With HSE12, we obtain for RbNa4CuO2Se (P4/mmm, No. 123) (constrained to the KNa4CuO2Se lattice) a calculated minimum direct band gap of 3.094 eV. With r²SCAN+D3(BJ)-ATM, we obtain for ordered In0.8Ga0.2P0.8As0.2 (I-4m2, No. 119) (at a pressure of 1 GPa) a cell volume per atom of 24.5 Å3/atom.